Computed values

Compound & Symmetry & Functional & Remark & Density of states N(E) averaged over approximately E$_F$ ± 0.2 eV [states/eV per atom] & Spin polarisation of the electronic states near the Fermi level [%] & Largest atomic spin magnetic moment [Bohr magnetons] \\
\hline
MnFe$_2$Pt$_3$ & P2/m & TASK & not the ground state & 0.527 & -51.25 & 4.101 \\